Computed values

Sc5AsSe5 in C2/m, (100) surface, 11.4 Å film | PBEsol | work function 3.77 eV